Relaxed structures from a DFT study of C on Si's site near the interface of SiO2 on 4H-SiC(11-20)

They can include metastable forms and reference structures, such as a clean host or a free molecule. Learned potentials proposed many of the starting structures, and made any amorphous part.

A periodic cell (C81H4O57Si105, charge +2), relaxed in r2SCAN:
247
Lattice="10.6618 0 0 0 10.0772 0 0.455 0.5969 26.1351" pbc="T T T"
O 6.177 8.948 0.009
C 8.153 2.18 0.487
Si 6.199 7.336 0.532
Si 2.785 0.125 0.638
C 2.811 2.039 0.599
C 4.431 6.961 0.643
Si 8.197 0.341 0.705
C 0.906 4.519 0.746
Si 4.497 5.093 0.721
Si 9.885 5.334 0.75
C 9.991 7.207 0.687
Si 1.006 2.625 0.759
Si 6.327 2.663 0.795
C 6.289 4.526 0.801
C 1.05 9.504 0.75
Si 1.122 7.655 0.861
C 6.419 9.855 0.892
C 7.187 7.117 2.122
Si 0.114 0.17 2.237
Si 3.652 2.654 2.215
Si 9.032 2.761 2.159
C 3.632 4.521 2.247
Si 8.991 7.766 2.19
C 3.632 9.585 2.217
C 8.979 9.667 2.224
C 0.107 2.055 2.256
C 5.435 2.063 2.306
C 9 4.639 2.252
Si 1.863 5.151 2.282
Si 7.212 5.204 2.294
C 1.925 7.022 2.346
Si 3.667 7.673 2.254
Si 5.342 0.207 2.36
C 8.111 2.1 3.708
Si 6.328 7.721 3.749
Si 2.752 0.152 3.782
Si 8.106 0.208 3.779
C 2.764 2.042 3.753
Si 0.987 2.68 3.808
Si 6.332 2.705 3.822
C 0.979 4.561 3.81
C 6.321 4.587 3.807
Si 4.539 5.189 3.791
Si 9.876 5.224 3.807
C 4.567 7.087 3.766
C 9.857 7.125 3.75
Si 0.988 7.713 3.816
C 0.986 9.6 3.771
C 6.338 9.611 3.787
Si 0.102 0.171 5.328
Si 5.429 0.173 5.344
C 0.102 2.06 5.326
C 5.439 2.064 5.33
Si 3.656 2.682 5.314
Si 8.996 2.702 5.305
C 3.655 4.57 5.317
C 8.989 4.588 5.323
Si 1.88 5.203 5.344
Si 7.215 5.217 5.344
C 1.881 7.098 5.333
C 7.217 7.109 5.284
Si 3.661 7.72 5.318
Si 8.987 7.74 5.312
C 3.657 9.61 5.305
C 8.984 9.631 5.302
C 2.769 2.063 6.842
C 8.101 2.073 6.836
C 4.553 7.101 6.837
C 9.881 7.112 6.84
Si 6.328 7.729 6.846
Si 2.767 0.17 6.86
Si 8.102 0.18 6.857
Si 0.992 2.69 6.877
Si 6.326 2.695 6.877
C 0.995 4.578 6.87
C 6.327 4.582 6.864
Si 4.55 5.208 6.866
Si 9.883 5.216 6.867
Si 0.997 7.73 6.873
C 0.992 9.618 6.854
C 6.327 9.616 6.852
C 5.435 2.069 8.402
C 10.765 2.071 8.409
Si 3.657 2.691 8.393
Si 8.991 2.697 8.395
C 3.665 4.579 8.395
C 8.997 4.585 8.391
Si 1.89 5.212 8.413
Si 7.222 5.215 8.405
C 1.892 7.108 8.394
C 7.224 7.108 8.372
Si 3.667 7.729 8.385
Si 8.998 7.736 8.39
C 3.66 9.617 8.384
C 8.99 9.624 8.383
Si 5.433 10.252 8.402
Si 10.766 10.255 8.405
C 2.765 2.065 9.914
C 8.098 2.073 9.926
C 1.007 4.584 9.947
C 6.337 4.583 9.938
Si 4.562 5.21 9.94
Si 9.895 5.217 9.93
C 4.567 7.103 9.901
C 9.898 7.111 9.916
Si 1.008 7.737 9.937
Si 6.342 7.734 9.918
C 0.99 9.628 9.937
C 6.325 9.623 9.925
Si 2.767 10.249 9.932
Si 8.101 10.255 9.93
Si 0.992 2.697 9.963
Si 6.323 2.695 9.952
C 7.259 7.112 11.438
Si 3.682 7.721 11.436
C 5.423 2.075 11.489
C 10.754 2.089 11.518
Si 3.648 2.689 11.45
Si 8.984 2.701 11.468
C 3.676 4.57 11.474
C 9.014 4.588 11.459
Si 1.91 5.218 11.489
Si 7.237 5.216 11.473
C 1.908 7.112 11.459
Si 9.029 7.744 11.463
C 3.657 9.611 11.461
C 8.987 9.63 11.458
Si 5.421 10.261 11.467
Si 10.762 10.267 11.487
C 2.719 2.047 12.93
C 4.631 7.044 12.902
C 8.063 2.057 12.993
Si 6.311 2.699 13.046
C 6.36 4.58 13.027
Si 4.579 5.168 13.024
Si 9.934 5.243 12.977
C 9.935 7.125 13.004
Si 6.365 7.749 12.952
Si 1.054 7.754 13.014
C 0.98 9.63 13.02
C 6.288 9.639 12.991
Si 2.746 10.244 12.999
Si 8.065 10.238 12.995
Si 1.001 2.736 13.074
C 1.065 4.632 13.061
Si 8.953 2.744 14.436
Si 3.842 7.691 14.4
Si 3.548 2.605 14.461
C 9.022 4.624 14.482
Si 7.273 5.311 14.502
C 2.059 7.218 14.529
C 7.246 7.17 14.494
Si 9.003 7.716 14.53
C 3.707 9.534 14.482
C 8.969 9.57 14.476
Si 10.679 10.226 14.528
C 10.698 2.046 14.593
C 5.339 2.051 14.577
C 3.71 4.51 14.627
Si 1.975 5.338 14.617
Si 5.432 10.235 14.583
H 8.474 9.946 15.379
H 2.853 2.084 15.653
O 4.744 7.273 15.74
O 0.941 5.074 15.844
O 3.044 9.496 15.806
O 6.184 9.481 15.838
O 5.469 2.696 15.891
O 6.431 5.02 15.873
Si 9.995 5.333 15.921
O 9.681 6.943 15.86
Si 1.775 8.419 15.949
O 0.542 9.469 15.883
O 8.413 2.358 15.954
O 0.307 2.452 16
Si 4.993 4.286 16.019
Si 6.28 7.834 15.953
Si 9.642 2.834 16.924
O 9.568 4.447 17.227
O 1.709 7.59 17.326
O 6.948 7.517 17.406
O 4.443 4.581 17.508
O 9.61 2.081 18.323
Si 1.805 7.769 18.914
Si 7.196 8.202 18.851
O 8.661 8.924 18.915
Si 4.681 4.248 19.056
O 5.899 9.153 19.109
O 3.401 7.948 19.208
O 0.727 8.934 19.302
O 4.424 2.69 19.357
O 6.215 4.485 19.52
O 3.627 10.366 19.602
O 1.435 6.461 19.808
Si 4.447 9.015 19.809
Si 9.386 2.154 19.902
Si 9.922 9.249 19.895
O 3.704 5.122 19.978
O 7.199 7.174 20.095
Si 3.545 1.719 20.262
O 2.015 2.195 20.299
O 7.88 2.564 20.321
O 9.774 0.689 20.424
O 10.321 3.216 20.664
Si 7.024 3.854 20.765
Si 2.464 5.712 20.815
Si 1.11 3.039 21.317
O 9.816 8.435 21.3
O 7.864 5.063 21.433
O 4.682 8.69 21.387
O 1.697 4.514 21.577
Si 7.163 6.517 21.555
O 4.104 1.604 21.797
O 6.029 3.357 21.949
O 3.031 6.694 21.977
O 5.653 6.375 22.129
Si 4.426 7.414 22.348
Si 5.229 2.235 22.725
O 7.93 7.406 22.682
Si 9.056 8.534 22.685
O 1.078 2.248 22.754
O 8.292 10.049 22.839
O 6.368 0.999 23.058
C 7.638 0.98 23.257
O 8.247 1.944 23.828
O 4.41 7.916 23.889
O 10.066 8.404 23.922
O 10.095 3.739 23.978
O 4.62 2.71 24.119
Si 0.917 3.079 24.126
O 2.304 3.922 24.309
O 7.582 4.427 24.388
Si 8.743 3.314 24.752
Si 3.674 3.553 25.132
O 7.329 7.23 25.338
Si 3.909 8.316 25.354
Si 10.24 9.008 25.406
O 4.345 4.989 25.499
Si 7.715 5.651 25.473
O 0.892 9.995 25.537
O 3.922 9.963 25.516
O 0.749 2.449 25.616
O 2.398 7.765 25.645
O 9.034 10.09 25.564
O 9.331 5.56 25.653
H 6.074 2.644 25.788
H 1.898 5.506 26.012

A periodic cell (C81H4O57Si105, charge -1, net moment 1 μB), relaxed in r2SCAN:
247
Lattice="10.6618 0 0 0 10.0772 0 0.455 0.5969 26.1351" pbc="T T T"
Si 2.802 0.151 0.648
C 2.831 2.068 0.608
C 8.095 2.244 0.565
C 4.545 7.101 0.648
Si 6.337 7.736 0.63
Si 4.564 5.206 0.709
C 10.028 7.221 0.733
C 6.377 9.612 0.733
Si 1.021 2.639 0.792
Si 6.327 2.792 0.836
C 0.932 4.534 0.78
C 6.322 4.645 0.834
Si 9.912 5.357 0.802
C 1.064 9.528 0.764
Si 1.144 7.686 0.894
Si 0.061 0.17 2.227
Si 5.487 0.182 2.22
Si 3.7 2.68 2.208
Si 9.005 2.715 2.164
C 3.678 4.569 2.239
C 7.246 7.147 2.22
Si 9.02 7.827 2.236
C 3.687 9.631 2.219
C 0.115 2.064 2.279
C 5.463 2.073 2.31
C 9.018 4.63 2.286
Si 1.905 5.178 2.292
Si 7.244 5.269 2.32
Si 3.714 7.73 2.252
C 9.018 9.635 2.309
C 1.971 7.05 2.375
Si 8.13 0.192 3.744
Si 2.796 0.175 3.763
C 2.791 2.071 3.761
C 8.129 2.097 3.757
Si 1.006 2.686 3.803
Si 6.357 2.704 3.817
C 1.014 4.57 3.827
C 6.347 4.597 3.831
Si 4.575 5.218 3.786
Si 9.904 5.227 3.816
C 4.603 7.115 3.785
C 9.909 7.114 3.796
Si 1.021 7.737 3.829
Si 6.374 7.762 3.772
C 1.03 9.624 3.779
C 6.344 9.639 3.797
Si 0.125 0.175 5.315
Si 5.464 0.183 5.322
C 0.126 2.07 5.345
Si 3.683 2.697 5.307
Si 9.012 2.7 5.308
C 3.684 4.588 5.329
Si 1.908 5.217 5.343
Si 7.242 5.228 5.347
C 7.249 7.122 5.326
Si 3.694 7.74 5.315
Si 9.023 7.754 5.32
C 3.686 9.629 5.32
C 9.007 9.64 5.338
C 5.46 2.079 5.351
C 9.015 4.589 5.351
C 1.917 7.112 5.36
Si 2.793 0.18 6.851
Si 8.127 0.184 6.86
C 2.792 2.076 6.855
C 8.123 2.079 6.866
Si 1.014 2.698 6.873
Si 6.348 2.702 6.876
C 1.02 4.587 6.887
C 6.351 4.592 6.887
Si 4.577 5.22 6.862
Si 9.907 5.223 6.871
C 4.582 7.115 6.857
C 9.911 7.119 6.872
Si 1.024 7.741 6.877
Si 6.358 7.744 6.854
C 1.017 9.629 6.872
C 6.349 9.631 6.872
C 5.456 2.077 8.421
C 10.786 2.078 8.427
Si 3.678 2.698 8.39
Si 9.01 2.703 8.4
C 3.688 4.587 8.408
C 9.02 4.591 8.413
Si 1.913 5.22 8.414
Si 7.245 5.223 8.409
C 1.917 7.116 8.416
C 7.249 7.117 8.4
Si 3.693 7.738 8.386
Si 9.024 7.744 8.399
C 3.682 9.627 8.4
C 9.012 9.631 8.411
Si 5.459 10.259 8.4
Si 10.788 10.26 8.405
C 2.785 2.071 9.926
C 8.118 2.079 9.948
Si 4.582 5.216 9.94
Si 9.915 5.222 9.937
C 4.59 7.11 9.918
C 9.921 7.117 9.941
Si 1.031 7.742 9.944
Si 6.365 7.741 9.928
C 6.345 9.63 9.946
Si 2.789 10.255 9.932
Si 8.122 10.26 9.938
Si 1.011 2.702 9.964
Si 6.342 2.7 9.956
C 1.028 4.59 9.963
C 6.358 4.589 9.956
C 1.011 9.634 9.954
Si 3.703 7.725 11.442
C 5.442 2.079 11.505
C 10.771 2.093 11.535
Si 3.666 2.692 11.453
Si 9.001 2.704 11.479
C 3.695 4.574 11.483
C 9.033 4.592 11.477
Si 1.928 5.222 11.493
Si 7.256 5.22 11.481
C 1.928 7.116 11.478
C 7.279 7.117 11.463
Si 9.05 7.748 11.475
C 3.677 9.616 11.476
C 9.006 9.635 11.48
Si 5.442 10.264 11.475
Si 10.781 10.271 11.493
C 2.733 2.048 12.938
C 4.65 7.047 12.917
C 8.082 2.06 13.015
C 6.377 4.583 13.043
Si 4.596 5.171 13.024
Si 9.948 5.245 12.988
C 9.952 7.127 13.026
Si 1.071 7.756 13.024
Si 6.384 7.751 12.969
C 0.997 9.633 13.034
C 6.306 9.641 13.01
Si 2.764 10.245 13.005
Si 8.084 10.24 13.008
Si 1.015 2.737 13.083
Si 6.328 2.7 13.056
C 1.079 4.634 13.072
Si 3.857 7.692 14.409
Si 3.565 2.606 14.46
Si 8.97 2.745 14.458
C 9.034 4.625 14.5
Si 7.282 5.313 14.519
C 2.075 7.218 14.542
C 7.259 7.173 14.522
Si 9.019 7.716 14.549
C 3.722 9.534 14.493
C 8.986 9.571 14.494
Si 10.697 10.227 14.538
C 10.714 2.048 14.612
C 5.354 2.05 14.584
C 3.724 4.51 14.619
Si 1.99 5.338 14.619
Si 5.448 10.234 14.594
H 8.494 9.947 15.399
H 2.871 2.094 15.658
O 0.958 5.07 15.85
O 4.751 7.275 15.753
O 3.058 9.497 15.819
O 5.477 2.7 15.898
O 6.432 5.021 15.887
Si 10.012 5.327 15.936
O 9.697 6.938 15.879
O 0.559 9.47 15.892
O 6.193 9.481 15.857
O 0.323 2.443 16.024
O 8.433 2.358 15.977
Si 4.989 4.288 16.017
Si 6.287 7.833 15.987
Si 1.791 8.417 15.965
Si 9.661 2.821 16.962
O 9.591 4.441 17.242
O 1.71 7.586 17.335
O 6.922 7.503 17.447
O 4.369 4.583 17.468
O 9.629 2.073 18.355
Si 1.771 7.762 18.934
Si 7.158 8.157 18.922
Si 4.593 4.22 19.019
O 8.621 8.876 18.956
O 3.359 7.956 19.232
O 5.856 9.109 19.153
O 4.197 2.691 19.294
O 0.675 8.908 19.297
O 6.151 4.374 19.403
O 3.603 10.359 19.652
O 1.399 6.439 19.795
Si 9.315 2.098 19.937
O 3.681 5.161 19.932
Si 4.408 9.004 19.871
Si 9.88 9.188 19.957
O 7.776 2.475 20.222
O 7.162 7.122 20.153
Si 3.383 1.721 20.274
O 1.823 2.107 20.267
O 9.746 0.64 20.432
O 10.193 3.181 20.735
Si 6.912 3.749 20.696
Si 2.43 5.679 20.802
Si 1.007 2.993 21.344
O 7.787 4.933 21.343
O 9.815 8.328 21.316
O 4.632 8.65 21.433
O 1.66 4.457 21.501
Si 7.154 6.394 21.599
O 3.862 1.719 21.816
O 5.824 3.368 21.816
O 3.002 6.641 21.966
O 5.633 6.345 22.159
Si 4.389 7.36 22.395
O 6.286 0.999 22.508
O 8.047 9.765 22.569
Si 5.151 2.186 22.665
O 8.044 7.126 22.726
Si 9.015 8.408 22.715
O 1.026 2.259 22.791
C 6.884 10.087 23.159
O 4.306 7.838 23.913
O 10.094 8.359 23.909
O 10.029 3.716 24.015
O 4.644 2.711 24.096
O 6.424 9.53 24.114
Si 0.868 3.099 24.174
O 2.302 3.907 24.311
O 7.588 4.636 24.41
O 7.957 1.949 24.473
Si 8.639 3.403 24.839
Si 3.708 3.576 25.134
Si 3.95 8.367 25.39
Si 10.251 8.987 25.413
O 4.357 5.034 25.518
Si 7.765 5.833 25.532
O 7.486 7.445 25.502
O 0.906 9.983 25.546
O 3.899 10.012 25.49
O 9.042 10.01 25.452
O 0.748 2.471 25.657
O 9.381 5.627 25.684
O 2.454 7.773 25.711
H 6.009 2.898 25.827
Si 8.114 1.131 25.988
H 1.919 5.521 26.043

A periodic cell (C81H4O57Si105, charge -1, net moment 1 μB), relaxed in r2SCAN:
247
Lattice="10.6618 0 0 0 10.0772 0 0.455 0.5969 26.1351" pbc="T T T"
C 8.117 2.156 0.523
Si 2.818 0.174 0.636
Si 8.035 0.277 0.636
C 2.838 2.089 0.603
Si 4.58 5.191 0.724
C 4.531 7.083 0.675
C 10.05 7.257 0.747
Si 6.303 7.687 0.651
C 1.084 9.545 0.743
Si 1.026 2.658 0.772
Si 6.365 2.728 0.757
C 0.934 4.556 0.779
C 6.336 4.609 0.821
Si 9.917 5.387 0.794
Si 1.163 7.703 0.884
C 6.386 9.534 0.855
Si 9.01 2.742 2.119
Si 0.103 0.199 2.213
Si 3.706 2.686 2.199
C 3.68 4.57 2.249
C 7.256 7.137 2.221
Si 9.03 7.814 2.224
C 3.658 9.634 2.231
C 8.981 9.698 2.212
Si 5.432 0.178 2.256
C 0.122 2.081 2.268
C 5.466 2.066 2.28
C 9.027 4.642 2.278
Si 1.908 5.186 2.287
Si 7.247 5.246 2.303
Si 3.708 7.731 2.262
C 1.971 7.058 2.374
C 8.135 2.112 3.739
Si 2.782 0.186 3.766
Si 8.121 0.22 3.761
C 2.791 2.079 3.757
Si 1.008 2.7 3.797
Si 6.354 2.706 3.793
C 1.013 4.584 3.825
C 6.349 4.598 3.824
Si 4.577 5.218 3.787
Si 9.903 5.235 3.807
C 4.605 7.118 3.789
C 9.902 7.139 3.787
Si 1.022 7.741 3.824
Si 6.375 7.756 3.775
C 1.009 9.63 3.771
C 6.348 9.639 3.803
Si 0.125 0.186 5.316
Si 5.459 0.187 5.327
C 0.127 2.077 5.338
C 5.462 2.081 5.338
Si 3.683 2.7 5.304
Si 9.014 2.711 5.299
C 3.685 4.591 5.33
C 9.018 4.599 5.344
Si 1.91 5.221 5.342
Si 7.242 5.227 5.343
C 7.25 7.122 5.325
Si 3.695 7.742 5.318
Si 9.02 7.754 5.321
C 3.68 9.631 5.316
C 9.009 9.644 5.314
C 1.916 7.117 5.355
Si 2.794 0.181 6.854
Si 8.126 0.188 6.853
C 2.794 2.076 6.852
C 8.126 2.082 6.855
Si 1.017 2.7 6.871
Si 6.349 2.703 6.869
C 1.023 4.589 6.883
C 6.354 4.591 6.882
Si 4.578 5.22 6.864
Si 9.909 5.224 6.869
C 4.582 7.115 6.857
C 9.912 7.121 6.866
Si 1.026 7.742 6.876
Si 6.358 7.742 6.856
C 1.017 9.63 6.864
C 6.349 9.63 6.868
C 5.46 2.075 8.414
C 10.79 2.076 8.419
Si 3.682 2.696 8.39
Si 9.014 2.701 8.397
C 3.691 4.585 8.407
C 9.023 4.589 8.408
Si 1.916 5.217 8.414
Si 7.247 5.219 8.409
C 1.919 7.114 8.412
C 7.251 7.114 8.397
Si 3.695 7.735 8.39
Si 9.025 7.741 8.399
C 3.684 9.624 8.398
C 9.014 9.63 8.398
Si 5.461 10.256 8.402
Si 10.791 10.259 8.403
C 2.79 2.065 9.924
C 8.123 2.073 9.942
Si 4.587 5.21 9.942
Si 9.919 5.216 9.937
C 4.593 7.105 9.918
C 9.924 7.112 9.936
Si 1.034 7.736 9.945
Si 6.368 7.734 9.93
C 1.014 9.628 9.948
C 6.348 9.624 9.943
Si 2.793 10.249 9.936
Si 8.125 10.254 9.935
Si 1.016 2.696 9.961
Si 6.346 2.694 9.955
C 1.032 4.584 9.959
C 6.363 4.583 9.952
Si 3.708 7.715 11.448
C 5.449 2.069 11.502
C 10.778 2.083 11.523
Si 3.673 2.683 11.454
Si 9.007 2.695 11.479
C 3.701 4.565 11.483
C 9.039 4.583 11.474
Si 1.934 5.213 11.494
Si 7.26 5.21 11.482
C 1.932 7.107 11.477
C 7.283 7.107 11.459
Si 9.054 7.739 11.475
C 3.681 9.606 11.478
C 9.01 9.626 11.474
Si 5.446 10.254 11.479
Si 10.786 10.261 11.49
C 2.744 2.035 12.935
C 4.652 7.036 12.922
C 8.09 2.048 13.015
C 6.383 4.569 13.039
Si 4.602 5.158 13.031
Si 9.955 5.232 12.989
C 9.958 7.115 13.021
Si 1.079 7.743 13.031
Si 6.388 7.737 12.971
C 1.004 9.619 13.027
C 6.309 9.628 13.011
Si 2.77 10.232 13.014
Si 8.088 10.228 13.008
Si 1.025 2.725 13.069
Si 6.336 2.686 13.059
C 1.087 4.622 13.068
Si 3.862 7.677 14.424
Si 3.575 2.588 14.463
Si 8.985 2.729 14.461
C 9.043 4.609 14.499
Si 7.291 5.295 14.517
C 7.267 7.153 14.512
Si 9.024 7.701 14.546
C 3.724 9.518 14.51
C 8.993 9.557 14.488
Si 10.704 10.215 14.528
C 5.365 2.03 14.586
C 10.732 2.036 14.584
C 3.733 4.491 14.624
Si 1.999 5.323 14.622
C 2.08 7.204 14.553
Si 5.455 10.211 14.608
H 8.505 9.932 15.395
H 2.883 2.065 15.656
O 0.966 5.061 15.849
O 4.767 7.25 15.756
O 3.067 9.462 15.841
O 5.484 2.676 15.902
O 6.441 4.993 15.88
Si 10.02 5.313 15.937
O 9.707 6.923 15.87
O 6.208 9.448 15.859
O 0.57 9.467 15.881
O 8.486 2.327 15.989
O 0.375 2.447 15.974
Si 4.999 4.264 16.032
Si 6.309 7.799 15.993
Si 1.784 8.396 15.992
Si 9.735 2.797 16.951
O 9.616 4.415 17.237
O 6.993 7.423 17.414
O 1.639 7.583 17.37
O 4.385 4.559 17.48
O 9.833 2.031 18.326
Si 7.141 8.062 18.921
Si 1.643 7.789 18.978
O 8.534 8.897 18.965
Si 4.542 4.314 19.068
O 5.757 8.875 19.052
O 3.18 8.125 19.293
O 0.519 8.891 19.324
O 3.934 2.901 19.469
O 6.087 4.339 19.484
O 3.866 10.493 19.612
Si 9.393 2.135 19.882
O 3.738 5.451 19.857
O 1.341 6.462 19.872
Si 4.386 9.014 19.869
O 7.859 2.557 19.965
Si 9.748 9.234 20.001
O 7.217 7.025 20.15
Si 3.375 1.711 20.374
O 1.772 1.862 20.402
O 9.712 0.687 20.462
O 10.257 3.225 20.692
Si 6.93 3.64 20.686
Si 2.454 5.715 20.802
Si 1.034 2.945 21.35
O 6.956 10.278 21.27
O 1.843 4.348 21.377
O 7.745 4.828 21.395
O 9.642 8.428 21.385
O 4.579 8.628 21.427
Si 7.159 6.307 21.604
O 5.965 3.011 21.791
O 3.845 1.639 21.917
O 2.986 6.612 22.048
O 5.627 6.327 22.153
Si 4.391 7.349 22.401
C 6.94 10.218 22.478
O 8.077 6.987 22.743
Si 5.154 2.05 22.773
O 0.989 2.328 22.842
Si 8.912 8.358 22.811
O 6.002 0.709 23.24
O 7.793 9.51 23.2
O 8.227 2.155 23.701
O 4.411 7.888 23.921
O 10.054 8.346 23.953
O 4.631 2.796 24.096
O 10.148 4.016 24.1
Si 0.872 3.212 24.189
O 2.313 3.997 24.331
O 7.595 4.679 24.393
Si 8.662 3.373 24.526
Si 3.704 3.624 25.128
Si 3.972 8.362 25.394
Si 10.259 9.019 25.41
O 4.361 5.069 25.532
Si 7.754 5.842 25.511
O 7.401 7.464 25.473
O 0.942 9.986 25.526
O 3.958 10.01 25.514
O 9.078 10.085 25.544
O 0.772 2.492 25.64
O 9.354 5.758 25.712
O 2.469 7.788 25.697
H 6.044 2.828 25.755
H 1.921 5.541 26.041

A periodic cell (C81H4O57Si105, charge -1, net moment 1 μB), relaxed in r2SCAN:
247
Lattice="10.6618 0 0 0 10.0772 0 0.455 0.5969 26.1351" pbc="T T T"
C 8.004 2.12 0.49
Si 2.792 0.159 0.638
Si 7.986 0.243 0.644
C 2.793 2.07 0.604
Si 4.54 5.177 0.707
C 4.518 7.07 0.668
C 10.006 7.247 0.714
Si 6.291 7.67 0.661
Si 0.995 2.653 0.775
Si 6.272 2.719 0.819
C 0.918 4.55 0.785
C 6.31 4.595 0.833
Si 9.902 5.366 0.774
C 1.056 9.535 0.756
Si 1.135 7.691 0.872
C 6.359 9.509 0.883
Si 8.97 2.735 2.096
Si 0.076 0.194 2.215
Si 3.657 2.674 2.204
C 7.227 7.127 2.244
Si 8.999 7.799 2.218
C 3.63 9.619 2.235
C 8.954 9.688 2.202
Si 5.399 0.161 2.273
C 5.413 2.048 2.326
C 0.081 2.077 2.27
C 3.656 4.56 2.251
C 8.994 4.635 2.261
Si 1.886 5.178 2.289
Si 7.213 5.241 2.315
Si 3.686 7.717 2.255
C 1.942 7.049 2.366
C 8.1 2.104 3.723
Si 2.753 0.176 3.768
Si 8.091 0.209 3.757
C 2.751 2.07 3.764
Si 0.971 2.694 3.8
Si 6.319 2.698 3.813
C 0.985 4.577 3.825
C 6.321 4.588 3.835
Si 4.549 5.209 3.788
Si 9.876 5.226 3.798
C 4.577 7.109 3.79
C 9.878 7.131 3.779
Si 0.998 7.734 3.819
Si 6.348 7.747 3.786
C 0.979 9.623 3.772
C 6.321 9.63 3.814
Si 0.099 0.18 5.316
Si 5.432 0.181 5.335
C 0.097 2.072 5.341
Si 3.652 2.694 5.308
Si 8.986 2.705 5.292
C 3.658 4.585 5.332
C 8.992 4.593 5.338
Si 1.884 5.216 5.342
Si 7.216 5.222 5.348
C 7.226 7.115 5.333
Si 3.669 7.736 5.318
Si 8.995 7.747 5.317
C 3.654 9.625 5.318
C 8.983 9.638 5.31
C 5.432 2.075 5.353
C 1.89 7.112 5.353
Si 2.77 0.178 6.855
Si 8.102 0.183 6.852
C 2.768 2.073 6.856
C 8.101 2.079 6.851
Si 0.991 2.697 6.872
Si 6.323 2.699 6.877
C 0.999 4.586 6.884
C 6.33 4.588 6.887
Si 4.555 5.216 6.865
Si 9.886 5.22 6.866
C 4.56 7.111 6.857
C 9.889 7.117 6.862
Si 1.004 7.738 6.874
Si 6.336 7.738 6.861
C 0.993 9.627 6.865
C 6.326 9.626 6.872
C 5.438 2.073 8.42
C 10.768 2.075 8.421
Si 3.66 2.694 8.393
Si 8.992 2.699 8.395
C 3.67 4.583 8.409
C 9.002 4.588 8.407
Si 1.895 5.216 8.414
Si 7.226 5.218 8.412
C 1.899 7.113 8.41
C 7.231 7.112 8.4
Si 3.675 7.734 8.389
Si 9.005 7.739 8.398
C 3.663 9.623 8.397
C 8.994 9.628 8.396
Si 5.44 10.255 8.405
Si 10.77 10.258 8.403
C 2.771 2.066 9.926
C 8.104 2.074 9.941
Si 4.568 5.211 9.945
Si 9.9 5.217 9.936
C 4.575 7.105 9.917
C 9.906 7.112 9.935
Si 1.016 7.737 9.944
Si 6.351 7.735 9.933
C 0.997 9.629 9.948
C 6.331 9.624 9.943
Si 2.775 10.25 9.934
Si 8.108 10.255 9.935
Si 0.997 2.697 9.962
Si 6.328 2.695 9.957
C 1.014 4.585 9.96
C 6.345 4.584 9.956
Si 3.692 7.719 11.446
C 5.433 2.073 11.502
C 10.761 2.087 11.524
Si 3.657 2.687 11.455
Si 8.991 2.698 11.478
C 3.685 4.569 11.487
C 9.023 4.586 11.476
Si 1.917 5.216 11.495
Si 7.245 5.214 11.485
C 1.917 7.11 11.474
C 7.269 7.11 11.462
Si 9.039 7.741 11.476
C 3.666 9.61 11.472
C 8.996 9.629 11.473
Si 5.432 10.258 11.476
Si 10.771 10.264 11.491
C 2.729 2.043 12.937
C 4.643 7.04 12.918
C 8.075 2.053 13.013
C 6.37 4.577 13.044
Si 4.589 5.163 13.036
Si 9.941 5.236 12.992
C 9.944 7.12 13.024
Si 1.066 7.748 13.027
Si 6.377 7.743 12.975
C 0.991 9.624 13.027
C 6.3 9.634 13.006
Si 2.757 10.239 13.004
Si 8.077 10.232 13.008
Si 1.011 2.729 13.069
Si 6.322 2.694 13.055
C 1.074 4.627 13.072
Si 3.856 7.688 14.416
Si 3.562 2.599 14.466
Si 8.972 2.733 14.458
C 9.029 4.615 14.502
Si 7.277 5.306 14.524
C 2.074 7.214 14.542
C 7.253 7.167 14.525
C 3.718 9.531 14.487
C 8.983 9.562 14.49
Si 10.696 10.215 14.534
C 5.351 2.043 14.578
C 10.72 2.038 14.582
C 3.722 4.501 14.635
Si 1.989 5.333 14.626
Si 9.013 7.706 14.552
Si 5.444 10.228 14.593
H 8.493 9.941 15.395
H 2.876 2.075 15.661
O 4.754 7.276 15.756
O 3.056 9.5 15.809
O 5.491 2.686 15.889
O 6.431 5.013 15.89
O 0.954 5.075 15.852
Si 10.007 5.316 15.943
O 9.69 6.926 15.879
O 0.558 9.454 15.887
O 6.193 9.479 15.851
O 8.472 2.329 15.983
O 0.363 2.457 15.969
Si 4.995 4.268 16.044
Si 6.291 7.833 16.003
Si 1.799 8.41 15.977
Si 9.72 2.795 16.945
O 9.605 4.411 17.24
O 1.769 7.582 17.346
O 4.412 4.538 17.51
O 6.946 7.515 17.453
O 9.806 2.001 18.305
Si 1.877 7.794 18.947
Si 7.216 8.178 18.932
O 8.704 8.85 18.935
Si 4.7 4.194 19.068
O 3.456 8.051 19.203
O 5.944 9.164 19.152
O 0.757 8.925 19.28
O 4.425 2.651 19.364
O 6.253 4.459 19.416
O 1.525 6.482 19.83
Si 9.459 2.086 19.882
Si 4.526 9.028 19.934
Si 9.96 9.178 19.938
O 3.742 10.394 19.936
O 3.734 5.102 19.968
O 7.932 2.536 20.074
O 7.198 7.171 20.182
O 9.813 0.625 20.424
O 2.087 2.178 20.401
Si 3.663 1.799 20.515
Si 7.092 3.788 20.646
O 10.363 3.156 20.654
Si 2.509 5.669 20.843
O 7.992 4.988 21.251
O 9.911 8.31 21.297
Si 1.133 3.007 21.373
O 4.804 8.521 21.436
O 1.671 4.515 21.575
Si 7.262 6.383 21.598
O 6.138 3.367 21.835
O 4.179 1.954 22
O 3.117 6.598 22.015
O 5.763 6.26 22.221
Si 4.52 7.284 22.425
O 6.17 0.707 22.477
O 8.114 9.743 22.535
O 8.142 7.117 22.736
Si 9.082 8.413 22.674
O 1.016 2.252 22.809
Si 5.639 2.256 22.913
C 6.944 9.992 23.173
O 7.255 2.298 23.891
O 4.396 7.814 23.937
O 10.121 8.426 23.907
O 9.824 3.48 23.97
O 4.713 2.837 24.167
Si 0.738 3.055 24.186
O 6.637 9.473 24.213
O 2.188 3.887 24.363
O 7.527 4.744 24.374
Si 8.307 3.278 24.589
Si 3.656 3.594 25.103
Si 3.966 8.353 25.383
Si 10.237 9.044 25.393
O 4.258 5.068 25.544
Si 7.783 5.819 25.547
O 0.918 10.003 25.538
O 3.925 10 25.516
O 9.06 10.142 25.494
O 7.506 7.429 25.569
O 0.648 2.485 25.698
O 9.4 5.608 25.659
O 2.452 7.789 25.694
H 5.909 2.856 25.845
H 1.911 5.527 26.048
